Calculated properties

InZr2S4 in P2/m by r2SCAN+rVV10 => shear modulus G 20.3 GPa, Young's modulus 51.7 GPa, Poisson's ratio 0.27, mass density 4.01 g/cm^3, B 35.2 GPa, universal elastic anisotropy (AU) 4.3